Relaxed structures from a DFT study of CdS (P63mc); wurtzite structure, in shear on (10-10) along [-12-10]

They can include metastable forms, forms that only their symmetry keeps from distorting, and reference structures, such as a clean host or a free molecule. Many lattices were held, and may come from another functional.

The crystal (CdS), relaxed in r2SCAN with its shear strain held at 1.4% and its other strains free:
{"group": "P2_1", "cell": {"a": 4.137, "b": 6.763, "c": 4.161, "beta": 119.39}, "sites": [["Cd", "2a", 0.1667, 0.5, 0.8338], ["S", "2a", 0.1668, 0.123, 0.8293]]}

The crystal (CdS), relaxed in r2SCAN with its shear strain held at 3.5% and its other strains free:
{"group": "P2_1", "cell": {"a": 4.102, "b": 6.762, "c": 4.156, "beta": 118.42}, "sites": [["Cd", "2a", 0.3333, 0, 0.6664], ["S", "2a", 0.3322, 0.623, 0.6756]]}

The crystal (CdS), relaxed in r2SCAN with its shear strain held at 7% and its other strains free:
{"group": "P2_1", "cell": {"a": 4.048, "b": 6.756, "c": 4.141, "beta": 116.69}, "sites": [["Cd", "2a", 0.3344, 0, 0.6666], ["S", "2a", 0.3277, 0.623, 0.6832]]}

The crystal (CdS), relaxed in r2SCAN with its shear strain held at 10.5% and its other strains free:
{"group": "P2_1", "cell": {"a": 4.001, "b": 6.746, "c": 4.115, "beta": 114.81}, "sites": [["Cd", "2a", 0.3368, 0.9999, 0.6665], ["S", "2a", 0.3199, 0.6231, 0.6904]]}

The crystal (CdS), relaxed in r2SCAN with its shear strain held at 14% and its other strains free:
{"group": "P2_1", "cell": {"a": 3.959, "b": 6.73, "c": 4.083, "beta": 112.84}, "sites": [["Cd", "2a", 0.3393, 0.9998, 0.6657], ["S", "2a", 0.3106, 0.6232, 0.6983]]}

The crystal (CdS), relaxed in r2SCAN with its shear strain held at 17.5% and its other strains free:
{"group": "P2_1", "cell": {"a": 3.923, "b": 6.708, "c": 4.044, "beta": 110.77}, "sites": [["Cd", "2a", 0.3416, 0.9997, 0.6646], ["S", "2a", 0.2999, 0.6233, 0.7065]]}

The crystal (CdS), relaxed in r2SCAN with its shear strain held at 21% and its other strains free:
{"group": "P2_1", "cell": {"a": 3.89, "b": 6.679, "c": 4.003, "beta": 108.66}, "sites": [["Cd", "2a", 0.3435, 0.9996, 0.163], ["S", "2a", 0.2884, 0.6234, 0.2156]]}

The crystal (CdS), relaxed in r2SCAN with its shear strain held at 24.5% and its other strains free:
{"group": "P2_1", "cell": {"a": 3.861, "b": 6.645, "c": 3.96, "beta": 106.5}, "sites": [["Cd", "2a", 0.1554, 0.4996, 0.3374], ["S", "2a", 0.2229, 0.1234, 0.2755]]}

The crystal (CdS), relaxed in r2SCAN with its shear strain held at 28% and its other strains free:
{"group": "P2_1", "cell": {"a": 3.835, "b": 6.607, "c": 3.916, "beta": 104.32}, "sites": [["Cd", "2a", 0.3437, 0.9999, 0.6632], ["S", "2a", 0.2667, 0.6231, 0.7332]]}

The crystal (CdS), relaxed in r2SCAN with its shear strain held at 31.5% and its other strains free:
{"group": "P2_1", "cell": {"a": 3.811, "b": 6.569, "c": 3.871, "beta": 102.12}, "sites": [["Cd", "2a", 0.3387, 0.0007, 0.6662], ["S", "2a", 0.2585, 0.6223, 0.741]]}

The crystal (CdS), relaxed in r2SCAN with its shear strain held at 29.75% and its other strains free:
{"group": "P2_1", "cell": {"a": 3.823, "b": 6.588, "c": 3.893, "beta": 103.22}, "sites": [["Cd", "2a", 0.3414, 0.0003, 0.6645], ["S", "2a", 0.2625, 0.6227, 0.737]]}

The crystal (CdS), relaxed in r2SCAN with its shear strain held at 26.34% and its other strains free:
{"group": "P2_1", "cell": {"a": 3.847, "b": 6.624, "c": 3.936, "beta": 105.36}, "sites": [["Cd", "2a", 0.3444, 0.9998, 0.6626], ["S", "2a", 0.2714, 0.6232, 0.7291]]}

The crystal (CdS), relaxed in PBEsol with its shear strain held at 1.4% and its other strains free:
{"group": "P2_1", "cell": {"a": 4.1, "b": 6.711, "c": 4.124, "beta": 119.39}, "sites": [["Cd", "2a", 0.1667, 0.4998, 0.8337], ["S", "2a", 0.1668, 0.1232, 0.8294]]}

The crystal (CdS), relaxed in PBEsol with its shear strain held at 3.5% and its other strains free:
{"group": "P2_1", "cell": {"a": 4.064, "b": 6.71, "c": 4.12, "beta": 118.43}, "sites": [["Cd", "2a", 0.1666, 0.4998, 0.8336], ["S", "2a", 0.1677, 0.1232, 0.8244]]}

The crystal (CdS), relaxed in PBEsol with its shear strain held at 7% and its other strains free:
{"group": "P2_1", "cell": {"a": 4.01, "b": 6.706, "c": 4.105, "beta": 116.71}, "sites": [["Cd", "2a", 0.1654, 0.4997, 0.8332], ["S", "2a", 0.1721, 0.1233, 0.8169]]}

The crystal (CdS), relaxed in PBEsol with its shear strain held at 10.5% and its other strains free:
{"group": "P2_1", "cell": {"a": 3.962, "b": 6.698, "c": 4.081, "beta": 114.86}, "sites": [["Cd", "2a", 0.1628, 0.4996, 0.8339], ["S", "2a", 0.1798, 0.1234, 0.809]]}

The crystal (CdS), relaxed in PBEsol with its shear strain held at 14% and its other strains free:
{"group": "P2_1", "cell": {"a": 3.918, "b": 6.685, "c": 4.05, "beta": 112.9}, "sites": [["Cd", "2a", 0.1598, 0.4994, 0.8348], ["S", "2a", 0.1892, 0.1236, 0.8009]]}

The crystal (CdS), relaxed in PBEsol with its shear strain held at 17.5% and its other strains free:
{"group": "P2_1", "cell": {"a": 3.88, "b": 6.666, "c": 4.011, "beta": 110.84}, "sites": [["Cd", "2a", 0.157, 0.4991, 0.8361], ["S", "2a", 0.2002, 0.1239, 0.7926]]}

The crystal (CdS), relaxed in PBEsol with its shear strain held at 21% and its other strains free:
{"group": "P2_1", "cell": {"a": 3.847, "b": 6.64, "c": 3.969, "beta": 108.72}, "sites": [["Cd", "2a", 0.1545, 0.4988, 0.838], ["S", "2a", 0.2121, 0.1242, 0.7833]]}

The crystal (CdS), relaxed in PBEsol with its shear strain held at 28% and its other strains free:
{"group": "P2_1", "cell": {"a": 3.79, "b": 6.571, "c": 3.879, "beta": 104.35}, "sites": [["Cd", "2a", 0.1524, 0.4987, 0.8388], ["S", "2a", 0.2359, 0.1243, 0.7648]]}

The crystal (CdS), relaxed in PBEsol with its shear strain held at 31.5% and its other strains free:
{"group": "P2_1", "cell": {"a": 3.766, "b": 6.536, "c": 3.831, "beta": 102.12}, "sites": [["Cd", "2a", 0.1566, 0.4992, 0.8366], ["S", "2a", 0.2452, 0.1238, 0.7562]]}

The crystal (CdS), relaxed in PBEsol with its shear strain held at 24.5% and its other strains free:
{"group": "P2_1", "cell": {"a": 3.817, "b": 6.606, "c": 3.925, "beta": 106.55}, "sites": [["Cd", "2a", 0.1527, 0.4987, 0.8389], ["S", "2a", 0.2242, 0.1243, 0.7741]]}

The crystal (CdS), relaxed in RPBE with its shear strain held at 1.4% and its other strains free:
{"group": "P2_1", "cell": {"a": 4.229, "b": 6.921, "c": 4.254, "beta": 119.39}, "sites": [["Cd", "2a", 0.1666, 0.4999, 0.8342], ["S", "2a", 0.1668, 0.1231, 0.8295]]}

The crystal (CdS), relaxed in RPBE with its shear strain held at 3.5% and its other strains free:
{"group": "P2_1", "cell": {"a": 4.193, "b": 6.92, "c": 4.25, "beta": 118.43}, "sites": [["Cd", "2a", 0.3335, 0.9998, 0.1661], ["S", "2a", 0.3323, 0.6232, 0.1749]]}

The crystal (CdS), relaxed in RPBE with its shear strain held at 7% and its other strains free:
{"group": "P2_1", "cell": {"a": 4.137, "b": 6.916, "c": 4.236, "beta": 116.72}, "sites": [["Cd", "2a", 0.1658, 0.4998, 0.8331], ["S", "2a", 0.1709, 0.1232, 0.8185]]}

The crystal (CdS), relaxed in RPBE with its shear strain held at 10.5% and its other strains free:
{"group": "P2_1", "cell": {"a": 4.087, "b": 6.908, "c": 4.215, "beta": 114.9}, "sites": [["Cd", "2a", 0.1644, 0.4996, 0.834], ["S", "2a", 0.1768, 0.1234, 0.8114]]}

The crystal (CdS), relaxed in RPBE with its shear strain held at 14% and its other strains free:
{"group": "P2_1", "cell": {"a": 4.044, "b": 6.896, "c": 4.187, "beta": 112.97}, "sites": [["Cd", "2a", 0.1627, 0.4994, 0.8347], ["S", "2a", 0.1842, 0.1236, 0.8044]]}

The crystal (CdS), relaxed in RPBE with its shear strain held at 17.5% and its other strains free:
{"group": "P2_1", "cell": {"a": 4.006, "b": 6.881, "c": 4.153, "beta": 110.94}, "sites": [["Cd", "2a", 0.3395, 0.9991, 0.1645], ["S", "2a", 0.3068, 0.6239, 0.2025]]}

The crystal (CdS), relaxed in RPBE with its shear strain held at 21% and its other strains free:
{"group": "P2_1", "cell": {"a": 3.974, "b": 6.859, "c": 4.115, "beta": 108.84}, "sites": [["Cd", "2a", 0.1583, 0.4988, 0.8363], ["S", "2a", 0.203, 0.1242, 0.7902]]}

The crystal (CdS), relaxed in RPBE with its shear strain held at 24.5% and its other strains free:
{"group": "P2_1", "cell": {"a": 3.946, "b": 6.835, "c": 4.075, "beta": 106.71}, "sites": [["Cd", "2a", 0.3431, 0.9985, 0.663], ["S", "2a", 0.2871, 0.6245, 0.7174]]}

The crystal (CdS), relaxed in RPBE with its shear strain held at 28% and its other strains free:
{"group": "P2_1", "cell": {"a": 3.921, "b": 6.808, "c": 4.034, "beta": 104.55}, "sites": [["Cd", "2a", 0.3434, 0.9982, 0.1627], ["S", "2a", 0.2773, 0.6248, 0.2252]]}

The crystal (CdS), relaxed in RPBE with its shear strain held at 31.5% and its other strains free:
{"group": "P2_1", "cell": {"a": 3.898, "b": 6.78, "c": 3.991, "beta": 102.36}, "sites": [["Cd", "2a", 0.1577, 0.4981, 0.8363], ["S", "2a", 0.2319, 0.1249, 0.7673]]}

The crystal (CdS), relaxed in RPBE with its shear strain held at 35% and its other strains free:
{"group": "P2_1", "cell": {"a": 3.876, "b": 6.752, "c": 3.946, "beta": 100.16}, "sites": [["Cd", "2a", 0.1611, 0.4984, 0.8333], ["S", "2a", 0.2402, 0.1246, 0.76]]}

The crystal (CdS), relaxed in RPBE with its shear strain held at 29.75% and its other strains free:
{"group": "P2_1", "cell": {"a": 3.909, "b": 6.792, "c": 4.012, "beta": 103.46}, "sites": [["Cd", "2a", 0.3432, 0.9982, 0.1631], ["S", "2a", 0.2725, 0.6248, 0.229]]}
